[GGA-PBEsol] Cu2PS4 (I-42m): volume = 18.6 Å³ per atom
[r²SCANh] Ag₂CdGeS₂Se₂ (Fmm2): volume = 24.6 Å³ per atom
[r²SCAN+rVV10] Na₂IrNi (R3m): volume = 18.4 Å³ per atom
[SCAN] Ca₂Pd (I4/mmm): volume = 28.2 Å³ per atom
[SOGGA] CuIn2Sn2 (Fmm2): volume = 22.2 Å³ per atom
[DFT-LDA] RhPt₅ (P2/m): volume = 14.5 Å³ per atom
[rev-vdW-DF2] In₄Al₂NSb₅ (Pm): volume = 30.3 Å³ per atom
[r²SCAN] AlBAs₂ (P4̄m2), -0.5% biaxial strain parallel to (001): volume = 18.0 Å³ per atom
[optB88-vdW] MoNi₂Al₃ (P4/mmm): volume = 13.1 Å³ per atom
[SCAN+rVV10] MoNiRu (P6̄m2): volume = 13.2 Å³ per atom
[HSE] HfZr₅Rh₄Cu₂ (I4mm): volume = 17.4 Å³ per atom
[GGA-PBEsol] Cs3RbBr4 (Cmmm), +2% uniaxial strain along [001]: volume = 45.2 Å³ per atom
[PET-OMAD-S (machine-learned potential)] In₂Ga₃As₄Sb (R3m), +1% biaxial strain parallel to (0001): volume = 26.4 Å³ per atom
[MACE-MPA-0 (machine-learned potential)] CsKNaAs (P3̄m1): volume = 38.3 Å³ per atom
[AM05] ZrAgSn (P6₃mc): volume = 20.1 Å³ per atom
[BEEF-vdW] Mn₂GeSiAs₄ (I4̄) (remark: not the ground state): volume = 24.1 Å³ per atom